DFT results

Formula, Symmetry, Case, Method, Mean transverse strain [%]
ordered W₀.₅Mo₀.₅N, "P-3m1, #164", uniaxial strain ε = -1.5% along [1-100], PBEsol, 0.380